DFT results

Sn₆SSe₂Te₃ in #12, -1% biaxial strain in the (001) plane by PBEsol => computed band gap 0.00 eV
SnMoS₄ in #187, on the lattice of TiMoS4 by optB88-vdW => computed band gap 0.00 eV
Na₃OCl in #221, -1% biaxial strain in the (001) plane by HSE06 => computed band gap 3.83 eV
PbSn in P3m1 by PBE => computed band gap 0.00 eV
TiSiO4 in Cmmm by HSE06 => computed band gap 2.65 eV
V₂CO₂, nanosheet by rSCAN => computed band gap 0.00 eV
CaHCl in #129, on the lattice of SrHCl by HSE06@PBE => computed band gap 5.14 eV
CdZnSi₂O₆ in #146 by HSE06@PBE => computed band gap 4.80 eV
SnGeS₂Se₂, nanosheet, +2% uniaxial strain along a shortest lattice vector, other dimensions held by WC => computed band gap 0.28 eV
SnGe₅ in #12, -1% biaxial strain in the (001) plane by LDA => computed band gap 0.00 eV
half-Heusler NiCrSb by PBEsol => computed band gap 0.00 eV
K₂AuInI₆ in #123 by WC => computed band gap 0.00 eV